HSE06 + spin-orbit coupling predicts that the interface of In₀.₃₇₅Ga₀.₆₂₅As₀.₀₆₂₅Sb₀.₉₃₇₅ with AlSb₀.₇₅As₀.₂₅, (001) orientation, at the in-plane lattice constant of In₀.₁₂₅Al₀.₈₇₅Sb has an electron barrier from the first layer into the second of 0.521 eV, a hole barrier from the first layer into the second of 0.452 eV, a calculated first layer's gap of 0.246 eV and a calculated second layer's gap of 1.22 eV. r2SCAN+rVV10 gives NaI(110) [Fm3̄m]/ZnSnSb₂(110) [I4̄2d], fit 2 a work of separation of 0.503 J/m², a shortest distance across of 3.00 Å and an interface dipole of -0.881 eV. r2SCAN+rVV10 with HSE06 band edges predicts that BaSrTi₂O₆(110) [I4mm] [perovskite (100)] covered by PbClF(001) [P4/nmm] has a valence offset (film less substrate) of -1.51 eV and a conduction offset (film less substrate) of -0.525 eV. r2SCAN+rVV10 with HSE06 band edges predicts that 1L-WSSe (S side down) in contact with TaS₂ (remark: this method failed a lab check: a barrier's change between two contacts, against spectra) has an electron barrier of 1.79 eV and a hole barrier of 0.140 eV. r2SCAN with HSE06 band edges predicts that TiSi2 on ZnS(001) (remark: this method failed a lab check: a barrier's change between two contacts on one III–V crystal; this method failed a lab check: a barrier's change between two nitrides or other such compounds on Si or Ge) has an electron barrier of 1.08 eV and a hole barrier of 2.28 eV. r2SCAN+rVV10 predicts that Mg₃Al₂SnTe₈ (P4̄, tetragonal) has a formation energy of -0.6 eV/atom. r²SCAN predicts that the PbZn₈Sn₃O₁₆ (101) surface (P2, monoclinic) has a surface energy of 1.2 J/m2. HSE06 + spin-orbit coupling gives the interface of Si₀.₄₃₇₅Ge₀.₅Sn₀.₀₆₂₅ with Si, (001) orientation, at the in-plane lattice constant of Si₀.₇₅Ge₀.₂₅ an electron barrier from the first layer into the second of -0.315 eV, a hole barrier from the first layer into the second of 0.613 eV, a calculated first layer's gap of 0.663 eV and a calculated second layer's gap of 0.961 eV.